Within HSE06 on r²SCAN geometries, 4H-SiC (space group P6₃mc) in which V replaces 6.25% of the Si atoms (3.0×10²¹ cm⁻³) (periodic array of neutral dopants, site beside 4 C (quasi-cubic), at the undoped r2SCAN lattice, no spin-orbit coupling) (remark: not checked against measurements) is found to have a mean position of the second-lowest majority-spin-channel V-d state in the conduction band with respect to the valence-band top of 3.88 eV, an onset of the second-lowest majority-spin V d-derived conduction-band level above the VBM of 3.74 eV, a top of the second-lowest majority-spin V d level in the conduction band above the valence band edge of 4.01 eV, a vanadium (V) d level filling, second-lowest majority-spin level in the conduction band of 0.0 % and a second-lowest majority-spin V d conduction-band level weight on V of 56 %.